Q: What does r2SCAN+rVV10//rev-vdW-DF2 give for H2/Rh(111) precovered with hfac at a density of 1.9 nm⁻² (1.57 nm² cell, hfac: hexafluoroacetylacetonate) (remark: the same calculation in rev-vdW-DF2 missed its lab check on clean surfaces; it may split as it lands; the slab's lower magnetic state isn't used; the clean surface's cell may differ in width)?
A: The ΔΔE_ads vs. clean surface (positive = weaker binding) is 0.01 eV.

Q: What does optB88-vdW//rev-vdW-DF2 give for Ir(MeCp)(chd) adsorbed on Ir(211) precovered with 7.7 CO per nm² (1.82 nm² cell, chd: 1,3-cyclohexadiene) (remark: the same calculation in rev-vdW-DF2 missed its lab check on clean surfaces; an adsorbate's ring lies on the surface, and has nearly left its metal; an adsorbed state may be short-lived)?
A: The ΔΔE_ads vs. clean surface (positive = weaker binding) is 3.17 eV.

Q: What does rev-vdW-DF2 give for HCOOH(ads) on Ru(0001) at a preadsorbed 1,5-COD coverage of 1.3 nm⁻² (1.59 nm² cell, cod: 1,5-cyclooctadiene) (remark: this method missed its lab check on clean surfaces; the clean surface's cell may differ in width)?
A: The ΔΔE_ads vs. clean surface (positive = weaker binding) is 0.12 eV.

Task: estimate the r2SCAN+rVV10//rev-vdW-DF2 result for HCOOH adsorbed on Mo(110) already carrying 2.9 (CH3)3CN adsorbates per square nanometre (1.75 nm² cell) (remark: the same calculation in rev-vdW-DF2 missed its lab check on clean surfaces; the clean surface's cell may differ in width).
Answer: ΔΔE_ads vs. clean surface (positive = weaker binding) 0.38 eV